rock salt magnesia, Sc-Sc pair (Sc_Mg–Sc_Mg), charge 0, spin 1, about D2h symmetry by PBEsol on HSE06 geometries -> net spin on all the Mg atoms 0.17 electrons, net spin on all the O atoms 0.39 electrons, net spin on all the Sc atoms 1.44 electrons